First-principles data

compound  symmetry  case  method  theoretical band gap E_g [eV]  lab value
ordered Mo0.75W0.25S2  Imm2, no. 44  -  HISS+SOC  1.44  -
Sr2Ta2O7  Cmcm, no. 63  -  r²SCAN  3.42  band gap = 4.5 eV
Ti4TaAl5 (1 1 0)  P2/m, no. 10  5.2-Å-thick slab  HSE  0.00  -
BaNiCu2  R3m  (11-20) surface, 6.3 Å film  HSE  0.00  -
Ag2SnTe3 (0 1 0)  Fdd2, no. 43  20.3-Å-thick slab  HISS  0.87  bulk Ag2SnTe3 (phase not stated): band gap = 0.08 eV (thermal gap, transport)
Ca2PbSnO6  -  film with its surfaces parallel to the (010) planes, thickness ≈ 12 Å, indices referred to the ordered cell, Se substituted for the outermost O  HSE  1.73  -
InVCGe  -  two-dimensional structure  GGA-PBEsol  0.00  -
CdHg2SSe2 (1 0 0)  Cmc21, no. 36  19.2-Å-thick slab  HSE  1.19  -